First-principles data

Formula  Space group  Theory  Density [g/cm³]  Decomposition energy ΔE_d (compound minus competing phases) [meV atom⁻¹]  Energy of cohesion [eV atom⁻¹]  DOS(E_F) [per eV per atom]
rhombohedral K1 S2 Zr1  R-3m  r²SCAN  3.59  2  4.87  0.41